Calculated properties

With r2SCAN meta-GGA, we obtain for Mg2Rh4Sn3 in R-3m a net magnetic moment of 0.0 μB/atom.
Calculations on Rb2BaCdBi2 in Pmc21 with r2SCAN+rVV10 yield a net magnetic moment of 0.0 μB/atom.